Simulation summary

one Re atom on a free-standing trigonal-prismatic (1H) WSe2 monolayer lacking one Se atom in the upper face and the Se atom directly beneath it / HSE06+rVV10 on r2SCAN+rVV10 geometries (remark: the same calculation in r2SCAN+rVV10 missed its lab check; a second code binds it more weakly) / binding energy at the global-minimum site with respect to the free atom, positive if bound: 4.38 eV / energy at the top of the pass-through barrier, relative to the atom far from the sheet: -3.08 eV